Crystal, Symmetry, Method, Result
SrCuSbTe3, P21/m, r2SCAN+rVV10, electron mass (along b) 0.13 m_e; electron mass (at 2° from the normal to the bc plane) 0.35 m_e; electron mass (at 2° from c) 1.4 m_e
K2RaU2O7, "I4/mmm, No. 139", r2SCAN+U, electron mass (in the ab plane) 2.6 m_e
BaGeS3, "P21/c, No. 14", r2SCAN+rVV10, electron mass (along b) 0.53 m_e; electron mass (at 10° from [101]) 0.58 m_e; electron mass (at 3° from [10−1]) 0.71 m_e
SrCoO2Br, "Cmcm, No. 63", r2SCAN+U, electron mass (along c) 0.78 m_e; electron mass (along a) 2.0 m_e
CaMgIn2Cl6, "R-3, No. 148", r2SCAN+rVV10, electron mass (in the ab plane) 0.76 m_e; electron mass (along c) 0.52 m_e
K5Pb3As3, Pnma, r2SCAN+rVV10, electron mass (along a) 0.50 m_e; electron mass (along b) 0.68 m_e; electron mass (along c) 1.8 m_e
LiGaSiF6, "P312, No. 149", DFT (r2SCAN), electron mass (in the ab plane) 0.97 m_e; electron mass (along c) 1.6 m_e
Na3UPu2S6, "C2/m, No. 12", DFT (r2SCAN), electron mass (along a) 3.0 m_e; electron mass (along b) 6.8 m_e
C8H10O4, "P-1, No. 2", r2SCAN+rVV10, electron mass (at 13° from the normal to the bc plane) 0.68 m_e; electron mass (at 10° from c) 3.9 m_e; electron mass (at 12° from the normal to the ac plane) 10 m_e
LiCa2HgF8, "P-1, No. 2", DFT (r2SCAN), electron mass (at 2° from [1−10]) 4.0 m_e; electron mass (at 24° from [110]) 28 m_e
C6H20N4Si, "P-1, No. 2", r2SCAN+rVV10, electron mass (at 24° from the normal to the ac plane) 0.63 m_e; electron mass (at 9° from [101]) 0.84 m_e; electron mass (at 13° from [1−1−1]) 1.0 m_e
Ba3SiBr2, C2/m, r2SCAN+rVV10, electron mass (at 6° from a) 0.38 m_e; electron mass (at 6° from the normal to the ab plane) 0.41 m_e; electron mass (along b) 0.43 m_e
YVO3, Imma, r2SCAN+U, electron mass (along a) 2.4 m_e; electron mass (along b) 5.8 m_e; electron mass (along c) 8.2 m_e
Ag5SbS4, Cmc21, DFT (r2SCAN), electron mass (along c) 0.24 m_e; electron mass (along a) 0.25 m_e; electron mass (along b) 0.39 m_e
C12H10Br4, "P-1, No. 2", r2SCAN+rVV10, electron mass (at 26° from [11−1]) 2.4 m_e; electron mass (at 8° from [111]) 6.9 m_e; electron mass (at 7° from [1−10]) 17 m_e
Cs3AsO3S, "P21/m, No. 11", r2SCAN+rVV10, electron mass (at 2° from [10−1]) 0.34 m_e; electron mass (along b) 0.55 m_e; electron mass (at 17° from [101]) 0.57 m_e
NaGeAsSe3, "P21/m, No. 11", r2SCAN+rVV10, electron mass (along b) 0.13 m_e; electron mass (at 15° from c) 0.21 m_e; electron mass (at 15° from the normal to the bc plane) 1.1 m_e
Cu2S2O7, "C2/c, No. 15", DFT (r2SCAN), electron mass (along c) 0.60 m_e; electron mass (along b) 0.84 m_e; electron mass (normal to the bc plane) 0.90 m_e
BaNdReN4, "P21/m, No. 11", DFT (r2SCAN), electron mass (along b) 0.83 m_e; electron mass (at 3° from c) 0.93 m_e; electron mass (at 3° from the normal to the bc plane) 7.5 m_e
Cs2TlFeO4, "I-4, No. 82", r2SCAN+U, electron mass (in the ab plane) 0.64 m_e; electron mass (along c) 2.0 m_e
CaY2S4, "Pnma, No. 62", DFT (r2SCAN), electron mass (along b) 0.30 m_e; electron mass (along a) 0.61 m_e; electron mass (along c) 1.3 m_e
SrB4Se7, "Pmn21, No. 31", DFT (r2SCAN), electron mass (along a) 0.37 m_e; electron mass (along c) 0.72 m_e; electron mass (along b) 1.6 m_e
CsNaWS4, P21/m, r2SCAN+rVV10, electron mass (along b) 0.70 m_e; electron mass (at 3° from a) 1.6 m_e; electron mass (at 3° from the normal to the ab plane) 4.0 m_e
Cs2CoTeO6, "C2/m, No. 12", r2SCAN+U, electron mass (along c) 2.9 m_e
Ca3In2As4, Pnnm, r2SCAN+rVV10, electron mass (along c) 0.11 m_e; electron mass (along a) 0.12 m_e; electron mass (along b) 0.15 m_e
Rb2Pd3Se4, "Fddd, No. 70", r2SCAN+rVV10, electron mass (along c) 0.77 m_e; electron mass (along b) 0.80 m_e; electron mass (along a) 1.3 m_e
tantalum oxytrifluoride, "P42/mnm, No. 136", r2SCAN+rVV10, electron mass (in the ab plane) 6.0 m_e; electron mass (along c) 0.37 m_e
C16H22La2O14P4, P-1, r2SCAN+rVV10, electron mass (at 2° from a) 1.5 m_e; electron mass (at 14° from b) 18 m_e
Sn4GeS6, "Cc, No. 9", r2SCAN+rVV10, electron mass (along a) 0.52 m_e; electron mass (along b) 1.2 m_e; electron mass (normal to the ab plane) 1.6 m_e
AgC4NH3I, "P-1, No. 2", r2SCAN+rVV10, electron mass (at 8° from the normal to the bc plane) 2.5 m_e; electron mass (at 17° from [011]) 4.2 m_e; electron mass (at 7° from [01−1]) 35 m_e
KBeAs, P-6m2, DFT (r2SCAN), electron mass (in the ab plane) 0.46 m_e; electron mass (along c) 0.71 m_e
K7US6, "R3, No. 146", r2SCAN+rVV10, electron mass (in the ab plane) 6.5 m_e; electron mass (along c) 15 m_e